Calculated properties

## moly disilicide (#139), Al solute, rich limits set by the pure elements or spontaneous vacancies, ignoring other compounds
optB86b-vdW on r2SCAN geometries results
remark: the same calculation in r2SCAN missed its lab check; may not be converged with the cell's size; this route is in doubt
activation energy for Si-vacancy-mediated diffusion at equilibrium under Mo-rich conditions, referenced to the most stable site: 2.24 eV
Q (V_Si mechanism, equilibrium, Si-rich, from the most stable site): 2.93 eV

## titanium disilicide (#70), La solute, rich limits set by the pure elements or spontaneous vacancies, ignoring other compounds
optB86b-vdW on r2SCAN geometries results
remark: the same calculation in r2SCAN missed its lab check; may not be converged with the cell's size; this route is in doubt
activation energy for Si-vacancy-mediated diffusion at equilibrium under Ti-rich conditions, referenced to the most stable site: 1.93 eV
Q (V_Si mechanism, equilibrium, Si-rich, from the most stable site): 3.09 eV

## NiSi (Pnma), dissolved Au, rich limits set by the pure elements or spontaneous vacancies, ignoring other compounds
RPBE on r2SCAN geometries results
remark: the same calculation in r2SCAN missed its lab check
activation energy for Si-vacancy-mediated diffusion at equilibrium under Ni-rich conditions, referenced to the most stable site: 1.90 eV
Q (V_Si mechanism, equilibrium, Si-rich, from the most stable site): 3.46 eV

## tungsten silicide (#139), Na solute, rich limits set by the pure elements or spontaneous vacancies, ignoring other compounds
r²SCAN results
remark: this method missed its lab check; may not be converged with the cell's size; this route is in doubt
activation energy for Si-vacancy-mediated diffusion at equilibrium under W-rich conditions, referenced to the most stable site: 2.71 eV
Q (V_Si mechanism, equilibrium, Si-rich, from the most stable site): 3.17 eV